Simulation summary

With r²SCAN ΔSCF on r²SCAN+rVV10 geometries, we obtain for an As atom (bonded to 3 H, and to Ge of the surface) of intact adsorbed AsH3 on p(2×2) asymmetric-dimer reconstruction of clean Ge(100) (coverage 0.78 per nm²) (remark: not checked against measurements; at best metastable, as a reacted form is lower) an As 3d5/2 binding energy shift relative to As bonded to 3 H in gas-phase AsH3 of -0.69 eV, an As 3d5/2 binding-energy shift excluding final-state relaxation, relative to As coordinated to 3 H in gaseous AsH3 of 2.16 eV and an As 3d5/2 final-state shift (screening part only) vs. As bonded to 3 H in AsH3(g) of -2.85 eV.